Relaxed structures from a DFT study of Ge on Si's site at the Si core of the Frank partial of vacancy type in SiC (P63mc)

They can include metastable forms and reference structures, such as a clean host or a free molecule. Learned potentials proposed many of the starting structures, and made any amorphous part.

The defect in the perfect supercell (C384GeSi383, charge +2), relaxed in r2SCAN:
768
Lattice="15.992 -20.1532 0 15.992 20.1532 0 0 0 12.3107" pbc="T T T"
Si 17.77 -17.63 0
C 17.769 -15.738 -0.001
C 10.662 -13.228 0
C 15.992 -13.227 0
C 21.323 -13.227 0
Si 14.215 -12.595 -0.001
Si 19.546 -12.595 -0.001
C 8.885 -10.703 0
C 14.215 -10.702 0
C 19.546 -10.702 0
Si 10.662 -10.078 0.001
Si 15.993 -10.077 0.001
Si 21.323 -10.077 0.001
C 10.662 -8.19 0
C 15.992 -8.189 0
C 21.323 -8.19 0
Si 7.11 -7.56 0.001
Si 12.439 -7.558 0.001
Si 17.77 -7.558 0.001
Si 23.1 -7.558 0.001
C 7.111 -5.666 -0.001
C 12.439 -5.664 0
C 17.769 -5.664 0
C 23.099 -5.664 0
Si 15.992 -5.039 -0.001
Si 21.322 -5.039 -0.001
C 10.664 -3.152 0
C 15.993 -3.152 0
C 21.322 -3.152 0
C 26.652 -3.152 0
Si 8.887 -2.52 -0.001
Si 14.216 -2.52 -0.001
Si 19.545 -2.52 -0.001
Si 24.875 -2.52 -0.001
C 3.555 -0.627 0.001
C 8.886 -0.626 0
C 14.216 -0.626 0
C 19.546 -0.626 0
C 24.876 -0.626 0
C 30.207 -0.627 0
Si 5.333 -0.001 0.002
Si 10.663 -0.001 0.001
Si 15.993 -0.001 0.001
Si 21.323 -0.001 0.001
Si 26.653 -0.001 0.001
C 5.332 1.887 0
C 10.662 1.886 0
C 15.992 1.886 0
C 21.323 1.886 0
C 26.653 1.887 0
Si 7.109 2.519 0.001
Si 12.439 2.518 0.001
Si 17.77 2.518 0.001
Si 23.1 2.518 0.001
Si 28.431 2.519 0.001
C 7.108 4.413 0
C 12.438 4.412 0
C 17.769 4.412 0
C 23.1 4.412 0
C 28.43 4.413 0
Si 10.661 5.037 -0.001
Si 15.992 5.036 -0.001
Si 21.323 5.037 -0.001
C 10.661 6.924 0
C 15.992 6.924 0
C 21.323 6.924 0
Si 8.884 7.557 -0.001
Si 14.215 7.556 -0.001
Si 19.546 7.556 -0.001
Si 24.877 7.556 -0.001
C 14.215 9.449 0
C 19.547 9.45 0
C 8.884 9.45 0
Si 10.662 10.074 0.001
Si 15.993 10.074 0.001
Si 21.324 10.073 0.001
C 10.661 11.962 0
C 15.992 11.961 -0.001
C 21.325 11.96 -0.001
Si 12.438 12.593 0.001
Si 17.77 12.593 0.001
C 12.437 14.488 -0.001
C 17.769 14.488 0
Si 15.103 -17.63 1.54
C 15.103 -15.738 1.539
Si 13.326 -15.115 1.538
Si 18.658 -15.114 1.538
C 13.327 -13.227 1.539
C 18.658 -13.227 1.539
Si 11.55 -12.596 1.538
Si 16.88 -12.595 1.538
C 11.55 -10.702 1.539
C 16.881 -10.702 1.539
C 22.211 -10.702 1.539
Si 7.997 -10.079 1.54
Si 13.327 -10.077 1.54
Si 18.658 -10.077 1.54
C 7.997 -8.191 1.539
C 13.327 -8.19 1.539
C 18.657 -8.189 1.539
C 23.988 -8.19 1.539
Si 9.774 -7.559 1.54
Si 15.104 -7.558 1.54
Si 20.435 -7.558 1.54
Si 25.765 -7.559 1.54
C 9.775 -5.665 1.539
C 15.104 -5.664 1.539
C 20.434 -5.664 1.538
C 25.764 -5.665 1.538
Si 7.998 -5.041 1.538
Si 13.327 -5.04 1.538
Si 18.657 -5.039 1.538
Si 23.987 -5.04 1.538
C 2.732 -3.176 1.539
C 8.001 -3.153 1.539
C 13.328 -3.152 1.539
C 18.657 -3.152 1.539
C 23.987 -3.152 1.539
C 29.319 -3.152 1.539
Si 6.224 -2.521 1.538
Si 11.551 -2.52 1.538
Si 16.881 -2.52 1.538
Si 22.21 -2.52 1.538
Si 27.54 -2.52 1.538
C 0.889 -0.558 1.539
C 6.221 -0.626 1.54
C 11.551 -0.626 1.539
C 16.881 -0.626 1.539
C 22.211 -0.626 1.539
C 27.542 -0.626 1.539
Si 2.674 0.014 1.54
Si 7.998 -0.001 1.54
Si 13.328 -0.001 1.54
Si 18.658 -0.001 1.54
Si 23.988 -0.001 1.54
Si 29.319 -0.002 1.54
C 2.671 1.897 1.539
C 7.997 1.887 1.539
C 13.327 1.886 1.539
C 18.658 1.886 1.539
C 23.988 1.887 1.539
C 29.319 1.887 1.539
Si 4.446 2.524 1.54
Si 9.774 2.518 1.54
Si 15.104 2.518 1.54
Si 20.435 2.518 1.54
Si 25.765 2.518 1.54
C 4.444 4.416 1.539
C 9.773 4.412 1.539
C 15.104 4.412 1.539
C 20.435 4.412 1.538
C 25.765 4.412 1.538
Si 7.996 5.037 1.538
Si 13.326 5.036 1.538
Si 18.657 5.036 1.538
Si 23.988 5.037 1.538
C 7.996 6.925 1.539
C 13.327 6.924 1.539
C 18.658 6.924 1.539
C 23.989 6.924 1.539
Si 6.219 7.557 1.538
Si 11.55 7.556 1.538
Si 16.881 7.556 1.538
Si 22.212 7.556 1.538
C 11.55 9.45 1.539
C 16.881 9.449 1.539
C 22.212 9.45 1.539
Si 7.996 10.075 1.54
Si 13.327 10.074 1.54
Si 18.659 10.074 1.54
C 13.326 11.962 1.539
C 18.659 11.962 1.539
Si 15.103 12.593 1.54
Si 20.439 12.589 1.54
C 15.103 14.487 1.538
C 20.443 14.48 1.539
Si 13.326 15.113 1.538
Si 18.669 15.101 1.538
Ge 16.881 17.633 1.538
Si 15.989 -20.139 3.086
C 15.99 -18.256 3.082
Si 17.77 -17.63 3.08
C 17.769 -15.738 3.078
Si 15.991 -15.114 3.077
C 10.662 -13.228 3.078
C 15.992 -13.227 3.078
C 21.323 -13.227 3.078
Si 14.215 -12.595 3.077
Si 19.546 -12.595 3.077
C 8.885 -10.703 3.078
C 14.215 -10.702 3.078
C 19.546 -10.702 3.078
Si 10.662 -10.078 3.079
Si 15.993 -10.077 3.079
Si 21.323 -10.077 3.079
C 10.662 -8.19 3.078
C 15.992 -8.189 3.078
C 21.323 -8.19 3.078
Si 7.11 -7.56 3.079
Si 12.439 -7.558 3.079
Si 17.77 -7.558 3.079
Si 23.1 -7.558 3.079
C 7.111 -5.666 3.078
C 12.439 -5.664 3.078
C 17.769 -5.664 3.077
C 23.099 -5.664 3.077
Si 5.335 -5.042 3.077
Si 10.663 -5.04 3.077
Si 15.992 -5.039 3.076
Si 21.322 -5.039 3.076
Si 26.652 -5.04 3.076
C 5.343 -3.154 3.082
C 10.664 -3.152 3.078
C 15.993 -3.152 3.078
C 21.322 -3.152 3.078
C 26.652 -3.152 3.078
Si 3.57 -2.522 3.082
Si 8.887 -2.52 3.078
Si 14.216 -2.52 3.077
Si 19.545 -2.52 3.077
Si 24.875 -2.52 3.077
C 3.555 -0.627 3.078
C 8.886 -0.626 3.078
C 14.216 -0.626 3.078
C 19.546 -0.626 3.078
C 24.876 -0.626 3.078
C 30.207 -0.627 3.079
Si 5.333 -0.001 3.079
Si 10.663 -0.001 3.079
Si 15.993 -0.001 3.079
Si 21.323 -0.001 3.079
Si 26.653 -0.001 3.079
C 5.332 1.887 3.078
C 10.662 1.886 3.078
C 15.992 1.886 3.078
C 21.323 1.886 3.078
C 26.654 1.887 3.078
Si 7.109 2.519 3.079
Si 12.439 2.518 3.079
Si 17.77 2.518 3.079
Si 23.1 2.518 3.079
Si 28.431 2.519 3.079
C 7.108 4.413 3.078
C 12.438 4.412 3.078
C 17.769 4.412 3.077
C 23.1 4.412 3.077
C 28.431 4.413 3.077
Si 5.331 5.039 3.077
Si 10.661 5.037 3.077
Si 15.992 5.036 3.076
Si 21.323 5.037 3.076
Si 26.653 5.037 3.076
C 10.661 6.924 3.078
C 15.992 6.924 3.078
C 21.323 6.924 3.078
Si 8.884 7.557 3.077
Si 14.215 7.556 3.077
Si 19.546 7.556 3.077
Si 24.877 7.556 3.077
C 14.215 9.449 3.078
C 19.547 9.449 3.078
C 8.884 9.45 3.078
Si 10.662 10.074 3.079
Si 15.993 10.074 3.079
Si 21.324 10.073 3.08
C 10.661 11.962 3.078
C 15.992 11.961 3.078
C 21.325 11.96 3.079
Si 12.438 12.594 3.079
Si 17.77 12.593 3.079
C 12.437 14.488 3.078
C 17.769 14.488 3.077
Si 15.986 15.1 3.086
C 15.959 16.977 3.134
Si 14.203 17.631 3.087
Si 15.102 -17.629 4.62
C 15.103 -15.737 4.618
Si 13.326 -15.114 4.616
Si 18.657 -15.115 4.616
C 13.327 -13.227 4.617
C 18.658 -13.227 4.617
Si 11.55 -12.596 4.616
Si 16.881 -12.595 4.616
C 11.55 -10.702 4.617
C 16.881 -10.702 4.617
C 22.211 -10.702 4.617
Si 7.997 -10.079 4.618
Si 13.328 -10.077 4.618
Si 18.658 -10.077 4.618
C 7.997 -8.191 4.617
C 13.327 -8.19 4.617
C 18.657 -8.19 4.617
C 23.988 -8.19 4.616
Si 9.774 -7.559 4.618
Si 15.104 -7.558 4.617
Si 20.435 -7.558 4.617
Si 25.765 -7.559 4.617
C 9.775 -5.665 4.617
C 15.104 -5.664 4.616
C 20.434 -5.664 4.616
C 25.764 -5.665 4.616
Si 7.998 -5.04 4.616
Si 13.327 -5.04 4.615
Si 18.657 -5.039 4.615
Si 23.987 -5.04 4.615
C 2.666 -3.152 4.616
C 8.001 -3.152 4.619
C 13.328 -3.152 4.617
C 18.657 -3.152 4.617
C 23.987 -3.152 4.616
C 29.309 -3.154 4.623
Si 6.226 -2.521 4.618
Si 11.551 -2.52 4.616
Si 16.881 -2.52 4.616
Si 22.21 -2.52 4.615
Si 27.536 -2.521 4.619
C 0.888 -0.627 4.617
C 6.221 -0.626 4.617
C 11.551 -0.626 4.617
C 16.881 -0.626 4.617
C 22.211 -0.626 4.617
C 27.541 -0.626 4.617
Si 2.666 -0.002 4.618
Si 7.998 -0.001 4.618
Si 13.328 -0.001 4.618
Si 18.658 -0.001 4.618
Si 23.988 -0.001 4.618
Si 29.318 -0.001 4.619
C 2.666 1.887 4.616
C 7.997 1.887 4.617
C 13.327 1.886 4.617
C 18.658 1.886 4.616
C 23.988 1.887 4.616
C 29.318 1.887 4.617
Si 4.443 2.519 4.617
Si 9.774 2.518 4.618
Si 15.104 2.518 4.617
Si 20.435 2.518 4.617
Si 25.765 2.519 4.617
C 4.442 4.413 4.616
C 9.773 4.412 4.616
C 15.104 4.412 4.616
C 20.435 4.412 4.616
C 25.765 4.412 4.616
Si 7.996 5.037 4.615
Si 13.327 5.036 4.615
Si 18.657 5.036 4.615
Si 23.988 5.037 4.615
C 7.996 6.925 4.617
C 13.327 6.924 4.617
C 18.658 6.924 4.617
C 23.989 6.924 4.617
Si 6.219 7.557 4.616
Si 11.549 7.556 4.616
Si 16.881 7.555 4.616
Si 22.212 7.556 4.616
C 11.549 9.449 4.617
C 16.881 9.449 4.617
C 22.212 9.449 4.617
Si 7.996 10.075 4.618
Si 13.326 10.073 4.618
Si 18.658 10.074 4.618
C 13.325 11.96 4.617
C 18.658 11.962 4.617
Si 15.102 12.589 4.62
Si 20.435 12.594 4.617
C 15.098 14.479 4.623
C 20.435 14.488 4.616
Si 13.323 15.111 4.617
Si 18.657 15.113 4.615
Si 16.877 17.631 4.63
C 15.992 -18.266 6.155
Si 17.769 -17.634 6.156
C 17.769 -15.74 6.155
Si 15.992 -15.114 6.155
C 10.662 -13.228 6.155
C 15.993 -13.227 6.156
C 21.323 -13.228 6.156
Si 14.215 -12.596 6.155
Si 19.546 -12.596 6.155
C 8.885 -10.703 6.156
C 14.216 -10.702 6.156
C 19.546 -10.702 6.156
Si 10.662 -10.078 6.157
Si 15.993 -10.077 6.157
Si 21.323 -10.078 6.157
C 10.662 -8.19 6.155
C 15.992 -8.189 6.155
C 21.323 -8.19 6.155
Si 7.109 -7.559 6.156
Si 12.439 -7.558 6.156
Si 17.77 -7.558 6.156
Si 23.099 -7.558 6.156
C 7.109 -5.665 6.155
C 12.439 -5.664 6.155
C 17.769 -5.664 6.155
C 23.099 -5.664 6.155
Si 5.331 -5.04 6.154
Si 10.663 -5.04 6.154
Si 15.992 -5.039 6.154
Si 21.322 -5.039 6.154
Si 26.651 -5.041 6.155
C 5.332 -3.152 6.156
C 10.664 -3.152 6.156
C 15.993 -3.152 6.155
C 21.322 -3.152 6.155
C 26.649 -3.153 6.157
Si 3.555 -2.52 6.155
Si 8.887 -2.52 6.155
Si 14.216 -2.52 6.155
Si 19.545 -2.52 6.154
Si 24.873 -2.52 6.155
C 3.555 -0.626 6.156
C 8.886 -0.626 6.156
C 14.216 -0.626 6.156
C 19.546 -0.626 6.156
C 24.876 -0.626 6.156
C 30.207 -0.627 6.156
Si 0 -0.001 6.157
Si 5.332 -0.001 6.157
Si 10.663 -0.001 6.157
Si 15.993 -0.001 6.157
Si 21.323 -0.001 6.156
Si 26.653 -0.001 6.157
C 5.331 1.887 6.155
C 10.662 1.886 6.155
C 15.992 1.886 6.155
C 21.323 1.886 6.155
C 26.653 1.887 6.155
Si 7.108 2.518 6.156
Si 12.439 2.518 6.156
Si 17.77 2.518 6.156
Si 23.1 2.518 6.156
Si 28.43 2.519 6.156
C 7.108 4.412 6.155
C 12.438 4.412 6.155
C 17.769 4.412 6.155
C 23.1 4.412 6.155
C 28.43 4.413 6.155
Si 5.331 5.037 6.154
Si 10.661 5.037 6.154
Si 15.992 5.036 6.154
Si 21.323 5.037 6.154
Si 26.653 5.037 6.154
C 10.661 6.924 6.156
C 15.992 6.924 6.155
C 21.323 6.924 6.156
Si 8.884 7.556 6.155
Si 14.215 7.555 6.155
Si 19.546 7.556 6.155
Si 24.877 7.557 6.155
C 14.215 9.449 6.156
C 19.547 9.45 6.156
C 8.884 9.45 6.156
Si 10.661 10.074 6.157
Si 15.993 10.072 6.157
Si 21.324 10.075 6.157
C 10.66 11.962 6.155
C 15.992 11.959 6.156
C 21.323 11.963 6.155
Si 12.437 12.593 6.157
Si 17.769 12.593 6.156
C 12.435 14.486 6.156
C 17.768 14.488 6.155
Si 15.99 15.11 6.156
C 15.99 16.999 6.163
Si 14.212 17.632 6.157
Si 15.104 -17.634 7.695
C 15.103 -15.74 7.694
Si 13.326 -15.116 7.693
Si 18.657 -15.116 7.693
C 13.327 -13.228 7.694
C 18.658 -13.228 7.694
Si 11.55 -12.596 7.693
Si 16.881 -12.595 7.693
C 11.55 -10.702 7.695
C 16.881 -10.701 7.695
C 22.211 -10.703 7.695
Si 7.997 -10.078 7.695
Si 13.328 -10.078 7.695
Si 18.658 -10.077 7.695
C 7.997 -8.19 7.694
C 13.327 -8.19 7.694
C 18.657 -8.189 7.694
C 23.987 -8.19 7.694
Si 9.774 -7.558 7.695
Si 15.104 -7.558 7.695
Si 20.435 -7.558 7.695
Si 25.764 -7.559 7.695
C 9.774 -5.664 7.694
C 15.104 -5.664 7.694
C 20.434 -5.664 7.694
C 25.763 -5.665 7.694
Si 7.997 -5.04 7.693
Si 13.328 -5.04 7.693
Si 18.657 -5.039 7.693
Si 23.986 -5.04 7.693
C 2.666 -3.152 7.695
C 7.998 -3.152 7.695
C 13.328 -3.152 7.694
C 18.657 -3.152 7.694
C 23.985 -3.152 7.694
C 29.315 -3.154 7.694
Si 6.22 -2.52 7.693
Si 11.552 -2.52 7.693
Si 16.881 -2.52 7.693
Si 22.209 -2.52 7.693
Si 27.538 -2.521 7.693
C 0.888 -0.626 7.695
C 6.22 -0.626 7.695
C 11.551 -0.626 7.695
C 16.881 -0.626 7.695
C 22.21 -0.626 7.694
C 27.541 -0.626 7.695
Si 2.666 -0.001 7.696
Si 7.997 -0.001 7.696
Si 13.328 -0.001 7.695
Si 18.658 -0.001 7.695
Si 23.988 -0.001 7.695
Si 29.318 -0.001 7.695
C 2.665 1.887 7.694
C 7.996 1.886 7.694
C 13.327 1.886 7.694
C 18.658 1.886 7.694
C 23.988 1.887 7.694
C 29.318 1.887 7.694
Si 4.443 2.518 7.695
Si 9.774 2.518 7.695
Si 15.104 2.518 7.695
Si 20.435 2.518 7.695
Si 25.765 2.519 7.695
C 4.442 4.412 7.694
C 9.773 4.412 7.694
C 15.104 4.412 7.694
C 20.435 4.412 7.694
C 25.765 4.412 7.694
Si 7.996 5.037 7.693
Si 13.327 5.036 7.693
Si 18.657 5.036 7.693
Si 23.988 5.037 7.693
C 7.996 6.925 7.694
C 13.327 6.924 7.694
C 18.658 6.924 7.694
C 23.988 6.925 7.694
Si 6.219 7.557 7.693
Si 11.55 7.556 7.693
Si 16.881 7.555 7.693
Si 22.211 7.556 7.693
C 11.55 9.449 7.695
C 16.881 9.448 7.695
C 22.212 9.45 7.695
Si 7.996 10.075 7.695
Si 13.327 10.073 7.695
Si 18.658 10.074 7.695
C 13.326 11.961 7.694
C 18.658 11.962 7.694
Si 15.103 12.592 7.695
Si 20.435 12.594 7.695
C 15.101 14.485 7.694
C 20.435 14.488 7.694
Si 13.324 15.111 7.693
Si 18.657 15.113 7.693
Si 16.879 17.632 7.693
C 15.992 -18.266 9.233
Si 17.769 -17.634 9.234
C 17.769 -15.74 9.233
Si 15.992 -15.114 9.231
C 10.662 -13.228 9.233
C 15.993 -13.227 9.233
C 21.323 -13.228 9.233
Si 14.215 -12.596 9.232
Si 19.546 -12.596 9.232
C 8.885 -10.703 9.233
C 14.216 -10.702 9.233
C 19.546 -10.702 9.233
Si 10.662 -10.078 9.234
Si 15.993 -10.077 9.234
Si 21.323 -10.078 9.234
C 10.662 -8.19 9.233
C 15.992 -8.189 9.233
C 21.323 -8.19 9.233
Si 7.109 -7.559 9.234
Si 12.439 -7.558 9.234
Si 17.77 -7.558 9.234
Si 23.099 -7.558 9.234
C 7.109 -5.665 9.233
C 12.439 -5.664 9.233
C 17.769 -5.664 9.233
C 23.099 -5.664 9.233
Si 5.331 -5.04 9.232
Si 10.663 -5.04 9.232
Si 15.992 -5.039 9.232
Si 21.322 -5.039 9.232
Si 26.651 -5.041 9.231
C 5.332 -3.152 9.233
C 10.664 -3.152 9.233
C 15.993 -3.152 9.233
C 21.322 -3.152 9.233
C 26.649 -3.152 9.231
Si 3.555 -2.52 9.232
Si 8.887 -2.52 9.232
Si 14.216 -2.52 9.232
Si 19.545 -2.52 9.232
Si 24.873 -2.52 9.231
C 3.554 -0.626 9.234
C 8.886 -0.626 9.233
C 14.216 -0.626 9.233
C 19.546 -0.626 9.233
C 24.876 -0.626 9.233
C 30.207 -0.627 9.233
Si 0 -0.001 9.234
Si 5.332 -0.001 9.235
Si 10.663 -0.001 9.234
Si 15.993 -0.001 9.234
Si 21.323 -0.001 9.234
Si 26.653 -0.001 9.234
C 5.331 1.887 9.233
C 10.662 1.886 9.233
C 15.992 1.886 9.233
C 21.323 1.886 9.233
C 26.653 1.887 9.233
Si 7.108 2.518 9.234
Si 12.439 2.518 9.234
Si 17.77 2.518 9.234
Si 23.1 2.518 9.234
Si 28.43 2.519 9.234
C 7.108 4.412 9.233
C 12.438 4.412 9.233
C 17.769 4.412 9.233
C 23.1 4.412 9.233
C 28.43 4.413 9.232
Si 5.331 5.037 9.232
Si 10.661 5.037 9.232
Si 15.992 5.036 9.232
Si 21.323 5.037 9.232
Si 26.653 5.037 9.232
C 10.661 6.924 9.233
C 15.992 6.924 9.233
C 21.323 6.924 9.233
Si 8.884 7.556 9.232
Si 14.215 7.555 9.232
Si 19.546 7.556 9.232
Si 24.877 7.557 9.232
C 14.215 9.449 9.233
C 19.547 9.45 9.233
C 8.884 9.45 9.233
Si 10.661 10.074 9.234
Si 15.993 10.072 9.234
Si 21.324 10.075 9.234
C 10.66 11.962 9.233
C 15.992 11.959 9.232
C 21.323 11.963 9.233
Si 12.437 12.593 9.233
Si 17.769 12.593 9.234
C 12.435 14.486 9.232
C 17.768 14.488 9.233
Si 15.99 15.11 9.23
C 15.99 16.999 9.226
Si 14.212 17.632 9.23
Si 15.102 -17.629 10.77
C 15.103 -15.737 10.77
Si 13.326 -15.114 10.77
Si 18.657 -15.115 10.77
C 13.327 -13.227 10.772
C 18.658 -13.227 10.772
Si 11.55 -12.596 10.771
Si 16.881 -12.595 10.771
C 11.55 -10.702 10.772
C 16.881 -10.702 10.772
C 22.211 -10.702 10.772
Si 7.997 -10.079 10.773
Si 13.328 -10.077 10.773
Si 18.658 -10.077 10.773
C 7.997 -8.191 10.771
C 13.327 -8.19 10.772
C 18.657 -8.19 10.772
C 23.988 -8.19 10.772
Si 9.774 -7.559 10.773
Si 15.104 -7.558 10.773
Si 20.435 -7.558 10.773
Si 25.765 -7.559 10.773
C 9.775 -5.665 10.771
C 15.104 -5.664 10.771
C 20.434 -5.664 10.772
C 25.764 -5.665 10.771
Si 7.998 -5.04 10.77
Si 13.327 -5.04 10.771
Si 18.657 -5.039 10.771
Si 23.987 -5.04 10.771
C 2.666 -3.152 10.773
C 8.001 -3.152 10.771
C 13.328 -3.152 10.772
C 18.657 -3.152 10.772
C 23.987 -3.152 10.772
C 29.309 -3.154 10.765
Si 6.225 -2.52 10.769
Si 11.551 -2.52 10.771
Si 16.881 -2.52 10.771
Si 22.21 -2.52 10.771
Si 27.536 -2.521 10.768
C 0.888 -0.627 10.773
C 6.221 -0.626 10.772
C 11.551 -0.626 10.772
C 16.881 -0.626 10.772
C 22.211 -0.626 10.772
C 27.541 -0.626 10.772
Si 2.666 -0.002 10.774
Si 7.998 -0.001 10.773
Si 13.328 -0.001 10.773
Si 18.658 -0.001 10.773
Si 23.988 -0.001 10.773
Si 29.318 -0.001 10.772
C 2.665 1.887 10.772
C 7.997 1.887 10.772
C 13.327 1.886 10.772
C 18.658 1.886 10.772
C 23.988 1.887 10.772
C 29.318 1.887 10.771
Si 4.443 2.519 10.773
Si 9.774 2.518 10.773
Si 15.104 2.518 10.773
Si 20.435 2.518 10.773
Si 25.765 2.519 10.773
C 4.442 4.413 10.772
C 9.773 4.412 10.772
C 15.104 4.412 10.772
C 20.435 4.412 10.771
C 25.765 4.412 10.771
Si 7.996 5.037 10.771
Si 13.326 5.036 10.771
Si 18.657 5.036 10.771
Si 23.988 5.037 10.771
C 7.996 6.925 10.772
C 13.327 6.924 10.772
C 18.658 6.924 10.772
C 23.989 6.924 10.772
Si 6.219 7.557 10.771
Si 11.549 7.556 10.771
Si 16.881 7.555 10.771
Si 22.212 7.556 10.771
C 11.549 9.449 10.772
C 16.881 9.449 10.772
C 22.212 9.449 10.772
Si 7.996 10.075 10.773
Si 13.326 10.073 10.773
Si 18.658 10.074 10.773
C 13.325 11.96 10.771
C 18.658 11.962 10.772
Si 15.102 12.589 10.77
Si 20.435 12.594 10.773
C 15.098 14.479 10.765
C 20.435 14.488 10.772
Si 13.323 15.111 10.768
Si 18.657 15.113 10.771
Si 16.877 17.631 10.757
Si 15.989 -20.14 12.306
C 15.99 -18.256 12.306
Si 15.991 -15.114 12.309
Si 5.335 -5.042 12.309
Si 10.663 -5.04 12.309
Si 26.652 -5.04 12.309
C 5.343 -3.154 12.307
Si 3.57 -2.522 12.305
Si 5.331 5.039 12.309
Si 26.653 5.037 12.309
Si 15.986 15.1 12.3
C 15.959 16.977 12.255
Si 14.202 17.631 12.299
